Calculated properties

[r²SCAN] Cu7CaO12 (Im-3): cell parameter a = 7.208 Å
[r²SCAN] Mo3Ta4 (R3m): cell parameter a = 4.569 Å, lattice parameter c = 19.56 Å, mass per unit volume = 14.25 g cm⁻³, avg. NN distance rNN = 2.740 Å, shortest interatomic distance = 2.702 Å
[r²SCAN] PbIn2F4, 2D sheet: cell parameter a = 4.075 Å, distance between the outermost atomic planes = 5.821 Å
[r²SCAN] Ti3Fe2Ga (P4/mmm): cell parameter a = 2.937 Å, lattice parameter c = 9.490 Å, mass per unit volume = 6.594 g cm⁻³, avg. NN distance rNN = 2.579 Å, shortest interatomic distance = 2.544 Å
[r²SCAN] FeCa6N5 (P63/mcm): cell parameter a = 6.209 Å, lattice parameter c = 12.18 Å; vs measured: a = 6.237, c = 12.332 Å
[HSE] KAg2PSe4 (I-42m): cell parameter a = 6.957 Å, lattice parameter c = 8.817 Å, mass per unit volume = 4.683 g cm⁻³, avg. NN distance rNN = 2.479 Å, shortest interatomic distance = 2.213 Å
[r²SCAN] InGaAlN3 (Cc), Si substituting for N (next to 1 Al, 2 Ga and 1 In), 4.17% Si: cell parameter a = 9.899 Å, unit cell dimension b = 5.719 Å, lattice parameter c = 5.352 Å, average nearest-neighbor distance at the 4-coordinate dopant site = 2.319 Å, volumetric strain based on volume per atom = 3.175 %
[r²SCAN] Ti3CoS6 (R-3): cell parameter a = 5.851 Å, lattice parameter c = 16.70 Å